Computed values

We ran ωB97X-D3(BJ) on gaseous GaF3(NCMe) (name: (acetonitrile)trifluorogallium) and found that its net Hirshfeld charge on the Ga atom is 0.64 e, its Hirshfeld atomic charge of each F is -0.32 e and its Hirshfeld charge on the acetonitrile ligand is 0.33 e.
We ran ωB97X-D3(BJ) on gaseous GaMe2(OAc)⁻ (doublet, rearranged, anion of: (acetato)dimethylgallium) (remark: the ion is at best metastable) and found that its net Hirshfeld charge on the Ga atom is 0.18 e and its Hirshfeld spin density on Ga is 0.70.
When gaseous GaEtCl2⁻ (doublet, anion of: dichloro(ethyl)gallium) is calculated with ωB97X-D3(BJ), the net Hirshfeld charge on the Ga atom is 0.12 e, the Hirshfeld charge of the ethyl ligand is -0.31 e, the Hirshfeld atomic charge of each Cl is -0.40 e, the Hirshfeld spin density on Ga is 0.70, the Hirshfeld spin population on the ethyl ligand is 0.15 and the Hirshfeld spin population ρ_spin of each Cl is 0.08.
We ran ωB97X-D3(BJ) on gaseous GaClI2⁻ (doublet, anion of: chlorodiiodogallium) and found that its net Hirshfeld charge on the Ga atom is 0.08 e, its net Hirshfeld charge on the Cl atom is -0.37 e, its Hirshfeld atomic charge of each I is -0.36 e, its Hirshfeld spin density on Ga is 0.60, its Hirshfeld spin density on Cl is 0.09 and its Hirshfeld spin population ρ_spin of each I is 0.15.